Simulation summary

We ran DFT-HSE06 on Co_{C} in 3C-CSi (F4̄3m) (spin-1/2 defect with net charge +2, off-site Co in a vacancy-interstitial-type geometry) (remark: from a small supercell, whose images affect the defect strongly; rough, as a distortion around the defect is nearly unstable) and found that its on-site force constant of Co (softest direction) is 9.3 eV/Å², its on-site force constant of Co (intermediate direction) is 19.2 eV/Å² and its on-site force constant of Co (stiffest direction) is 22.8 eV/Å².
We ran DFT-r2SCAN on Coᵢ in wurtzite AlN (P6₃mc) (charge state -1) and found that its on-site force constant of Co (softest direction) is 17.1 eV/Å², its on-site force constant of Co (intermediate direction) is 18.8 eV/Å² and its on-site force constant of Co (stiffest direction) is 18.8 eV/Å².